DFT results

Formula; Symmetry; System; Functional; Density of states within about 0.2 eV of the Fermi level [states/eV per atom]; Energy relative to the unstrained cell [meV/atom]; Mean in-plane stress, positive in tension [GPa]
HfZrPtSe6 (hafnium zirconium platinum selenide); P3m1, No. 156; +1% equibiaxial strain in (0001), other strain components zero; DFT-LDA; 0.162; 2.171; 1.620